Computed values

crystal & symmetry & case & theory & remark & result \\
\hline
Y,Ta-codoped polar orthorhombic ZrO$_{2}$ (Pca2₁) with 12.5% Y and 12.5% Ta on the cation sites & - & stress-free, one SQS (Zr$_{24}$Y$_{4}$Ta$_{4}$O$_{64}$), homogeneous switching, polar layers become spacers and spacers become polar & r2SCAN meta-GGA & the same calculation in r2SCAN+rVV10 missed its lab check; another path to the same state is lower; real films switch at far lower fields & E$_{c}$ (intrinsic, max. path slope, forward) 8.3 MV/cm; intrinsic coercive field for backward switching, from the steepest slope of the energy path 9.9 MV/cm \\
amorphous phase of TiSi$_{2}$O$_{6}$ & - & one H2 molecule, lowest-energy solute site in one amorphous cell, centred 3.13 Å from the nearest atom of the solute-free host, minimum solute–host separation r(H–O) = 2.84 Å & r2SCAN on r2SCAN+rVV10 geometries & not checked against measurements; a learned potential made the glass & solution energy (relative to the free gas, negative if bound) -0.06 eV \\
intermediate of the gas-phase addition Ta((CH3)3CN)(N(CH3)2)3 + BH3 → TaH(BH2NC(CH3)3)(N(CH3)2)3 & - & spin singlet, original and newly formed bonds coexisting & ωB97X-D3(BJ) & - & S$_{rel}$ (298 K, 1 bar, separated reactants as zero) -161.9 J/(mol K); Ta–B bond length (additional bond between the reactants) 2.55 Å; Mayer bond order (MBO) of the additional Ta–B bond linking the reactants 0.23; Hirshfeld fragment charge (first reactant) 0.32 e \\
isolated neutral Ar–Os atom pair & - & classical trajectories on the repulsive branch of the lowest potential curve found, at the stated c.m. energy & scalar-relativistic CCSD(T) & not checked against measurements & σ$_{m}$ at 100 eV 4.18 Å²; σ$_{m}$ at 300 eV 2.63 Å²; σ$_{m}$ at 1000 eV 1.43 Å² \\
CuAu-ordered GaAlAs2 & - & Bi on Al's site, an ordered alloy & HSE06 hybrid DFT & - & emission linewidth at 300 K for hole capture by the 0 charge state 0.20 eV \\
interstitial O in amorphous In-Ga-Zn-O with an In:Ga:Zn atomic ratio of 2:1:1 & - & at a site where it rests at charge 0 as a peroxide ion, with O bonded to In at 2.25 Å, In at 2.27 Å, In at 2.28 Å, and O bonded to In at 2.15 Å, In at 2.59 Å, Fermi level at the conduction band minimum, against ½O2 & r2SCAN meta-GGA & a learned potential made the glass; not checked against measurements, and a related check on crystals missed; one site in one model & E$_{f}$ (q = 0) 0.81 eV; E$_{f}$ (q = -2) -1.32 eV \\
monoclinic hafnia & P2$_{1}$/c & N substituting for O ($\mathrm{N_{O}}$), oxygen site having 3 hafnium neighbours, mean distance 2.08 Å, excess of spin-up over spin-down worth 0 μB at charge +3 and 1 μB at charge +2, charge +3 relaxed to a metastable form & r2SCAN meta-GGA & one charge is never the lowest (negative U); a lower electronic state was found; one charge would lose its carrier to a band; the host itself traps this carrier about as well; this method missed its lab check & (2+/3+) thermodynamic transition level above the valence band edge -0.17 eV; (2+/3+) thermodynamic transition level below the conduction band edge 4.76 eV \\
porous organosilicate glass (SiCOH) with a CH3:Si ratio of 2:3 (Si$_{27}$C$_{18}$O$_{45}$H$_{54}$ model) & - & reaction Si-O + H2 → Si-H + H-O of one molecule with one Si-O bond, for one representative 1.61 Å Si–O bond, attacked Si coordinated by 4 O, leaving O by 2 Si, Si–O–Si angle 143° & transition-state theory on r2SCAN+rVV10 & not checked against measurements; the glass is a bond-switching model; no tunnelling or back reaction & log10(A/s⁻¹) at 25 °C (ZPE term included in A) 8.5; log10 of the reaction rate constant k in s⁻¹ at 400 °C, starting from the molecular precursor state beside the bond -12.1; log10 per-bond rate (s⁻¹, equilibrated with 1 bar of gas, 400 °C) -14.0; log10(A/s⁻¹) at 400 °C (ZPE term included in A) 8.5; log10 of the reaction rate constant k in s⁻¹ at 900 °C, starting from the molecular precursor state beside the bond -3.4; log10 per-bond rate (s⁻¹, equilibrated with 1 bar of gas, 900 °C) -5.2 \\
hafnium-doped wurtzite Al$_{0.75}$Sc$_{0.25}$N (6.25% of the cation sites) with 2.08% compensating cation vacancies & - & (0001)-oriented film at -1% biaxial strain, single Al$_{32}$Sc$_{12}$Hf$_{3}$N$_{48}$ special quasirandom structure & r2SCAN+rVV10 & not checked against measurements & open-circuit LA velocity along c, v$_{L}$^D 8.43 km s⁻¹ \\
tetragonal P42/nmc ZrO$_{2}$ with Ti substituting 6.25% of the cations & - & polar-phase (001) in-plane lattice, ε$_{∥}$ = -3%, this phase in its lowest-energy epitaxial orientation, single quasirandom Zr$_{30}$Ti$_{2}$O$_{64}$ supercell & r2SCAN meta-GGA & the same calculation in r2SCAN+rVV10 missed its lab check & energy difference from the polar Pca2_1 film, E − E$_{film}$(Pca2_1) -9.8 meV per formula unit \\
isolated neutral Rb–Tc atom pair & - & zero of energy at infinitely separated atoms, lowest electronic state obtained & scalar-relativistic LDA & not checked against measurements & interatomic potential energy U(r) at r = 1.4 Å 32.25 eV; interatomic potential energy U(r) at r = 1.5 Å 20.48 eV; interatomic potential energy U(r) at r = 1.6 Å 12.54 eV; interatomic potential energy U(r) at r = 1.8 Å 4.055 eV; interatomic potential energy U(r) at r = 2 Å 0.839 eV; interatomic potential energy U(r) at r = 2.2 Å -0.098 eV \\
interstitial Cu in amorphous Ru$_{80}$P$_{20}$ & - & relaxation started from the biggest holes in the network, averaged over sites & PBEsol on r2SCAN geometries & not checked against measurements; a learned potential made the glass & incorporation energy with respect to bulk Cu 0.75 eV \\
manganese-doped HfO$_{2}$ in the polar Pca2_1 phase, Mn on 9.38% of cation sites with compensating V_O on 4.69% of O sites & - & zero stress, single Hf$_{29}$Mn$_{3}$O$_{61}$ SQS, single domain, axis 1 ∥ long axis, axis 3 ∥ P (fluorite reference) & GGA-PBEsol & not checked against measurements; the polar phase is strongly distorted; uncertain, as one strain is very soft & piezoelectric charge constant d33 1.5 pm/V; piezoelectric charge constant d31 3.4 pm/V; piezoelectric charge constant d32 -2.7 pm/V; piezoelectric charge constant d15 -7.9 pm/V; piezoelectric charge constant d24 13.6 pm/V \\
strontium-doped ZrO$_{2}$ in the polar Pca2_1 phase, Sr on 3.12% of cation sites with compensating V_O on 1.56% of O sites & - & polar-phase (001) in-plane lattice, ε$_{∥}$ = +1%, this phase in its lowest-energy epitaxial orientation, single quasirandom Zr$_{31}$SrO$_{63}$ supercell & HSE06 on r2SCAN+rVV10 geometries & not checked against measurements & calculated electronic band gap (counting any defect levels) 5.08 eV \\
gas-phase reaction InMe2(SiH3) → InMe(SiH3) + Me & - & - & a collision-limit estimate on PBE0-D3(BJ) & not checked against measurements & log10 of the upper-bound first-order rate constant (s⁻¹) in the high-pressure limit at 200 °C -10.5; log10 of the upper-bound first-order rate constant (s⁻¹) in the high-pressure limit at 300 °C -5.6; log10 of the upper-bound first-order rate constant (s⁻¹) in the high-pressure limit at 400 °C -2.2 \\
gas-phase dissociative ionization e⁻ + FeCpCl(CO) → FeCpCl + CO⁺ + 2 e⁻ & - & - & ωB97M-V//ωB97X-D3(BJ) & not checked against measurements; a ground state's spin is unsure & thermodynamic threshold energy at 0 K 14.43 eV \\